Simulation summary

With r²SCAN, we obtain for AlYSn₂ (I4/mmm) a resistivity times mean free path, ρλ (in the basal plane) of 13.27 10⁻¹⁶ Ω m² and a resistivity times mean free path, ρλ (along c) of 17.35 10⁻¹⁶ Ω m².
With GGA-PBEsol, we obtain for CaMg2Se2S (Imm2) a longitudinal speed of sound in a polycrystal of 5.571 km/s, a transverse speed of sound in a polycrystal of 3.244 km/s and an elastic Debye temperature of 388.0 K.
Calculations on PtPdZn (I4mm) with r²SCAN yield a resistivity from phonons at 300 K (in the basal plane) of 3.346 μΩ cm, a resistivity from phonons at 300 K (along c) of 5.398 μΩ cm, an electron-phonon coupling constant λ of 0.173 and an electrons' mean free path at 300 K of 24.18 nm.
Calculations on Cs2RuClBr5 (I4mm) with HSE06 yield a largest spin moment on one atom of 1.557 μB.